## bare CoSi2(111) slab whose topmost trilayer is Si–Co–Si, surface Co atom (bonded to H and 7 Si, and to C of the adsorbate; 0.4 Å below the adsorbate-free surface's top heavy atom) beside intact adsorbed MgCp2, adsorption density 0.91 nm⁻²
RPBE ΔSCF on r2SCAN+rVV10 geometries results
remark: its lab check passed, but had no case like this; partly dissociated, with a bond stretched by over 18%
core-level Co 2p3/2 binding-energy shift (relative to the substrate's own line): -0.11 eV

## bare Co(0001) surface, surface Co atom (bonded to 9 Co, and to Cl and Hf of the adsorbate; 0.1 Å above the adsorbate-free surface's top heavy atom; one of 2 alike) beside intact adsorbed HfCl4, adsorption density 1.19 nm⁻²
RPBE ΔSCF on r2SCAN+rVV10 geometries results
remark: its lab check passed, but had no case like this; about the mean of a spin-split line
core-level Co 2p3/2 binding-energy shift (relative to the substrate's own line): -0.18 eV